- TaNpNa2N4 (P2/m, monoclinic): r2SCAN principal EFG component V_zz at the Ta site -30.2 ×10²¹ V/m², η_Q(Ta) 0.61, magnitude of the Ta quadrupole coupling constant 2315 MHz, highest zero-field quadrupole resonance frequency of the Ta nuclei 477 MHz
- NiRh4Ge2 (R-3m): r2SCAN logarithmic volume derivative of the magnetic moment 1.95, B 207 GPa
- Al8AgPd2 (C2/m, monoclinic): r2SCAN imaginary part of the dielectric constant due to interband transitions at 0.5 eV 60, imaginary part of the dielectric constant due to interband transitions at 0.75 eV 49, imaginary part of the dielectric constant due to interband transitions at 1 eV 43, imaginary part of the dielectric constant due to interband transitions at 1.25 eV 34, imaginary part of the dielectric constant due to interband transitions at 1.5 eV 36, imaginary part of the dielectric constant due to interband transitions at 2 eV 33
- Au5Al (Cmmm): r2SCAN density of states at the Fermi level 0.27 per eV per atom
- PdIrCaSi2 (I-4m2, tetragonal): r2SCAN D(E_F) with spin-orbit interaction 0.51 per eV per atom
- V2RuGe (P21/m): r2SCAN average atomic basin volume of vanadium from Bader analysis 10.5 Å^3, average atomic basin volume of ruthenium from Bader analysis 17.2 Å^3, average atomic basin volume of germanium from Bader analysis 15.0 Å^3
- Sc8NSe3S3 (R-3m, rhombohedral): r2SCAN principal EFG component V_zz at the N site -0.08 ×10²¹ V/m², η_Q(N) 0.00, magnitude of the N quadrupole coupling constant 0.041 MHz, highest zero-field quadrupole resonance frequency of the N nuclei 0.031 MHz, principal EFG component V_zz at the Se site 3.67 ×10²¹ V/m², η_Q(Se) 0.07
- PdRbF4 (C2/c, monoclinic): r2SCAN valence-band separation E_v1 − E_v2 within the VBM spin channel 0.00 eV
- IrRh3Ge4 (Pm, monoclinic): r2SCAN orbital-resolved DOS at E_F for Rh 4d (eV⁻¹ per Rh atom) 0.51, orbital-resolved DOS at E_F for Ir 5d (eV⁻¹ per Ir atom) 0.60, orbital-resolved DOS at E_F for Ge 4s (eV⁻¹ per Ge atom) 0.053, orbital-resolved DOS at E_F for Ge 4p (eV⁻¹ per Ge atom) 0.29
- La6GeSe4 (Cmcm): r2SCAN+rVV10 ΔE_f -1.82 eV atom⁻¹
- LiWMoO3(PO4)2 (Cm): r2SCAN+U largest spin magnetic moment in an atom-centered sphere 0.42 μB
- Cu3Au5 (Cmmm): r2SCAN average atomic basin volume of copper from Bader analysis 11.2 Å^3, average atomic basin volume of gold from Bader analysis 17.9 Å^3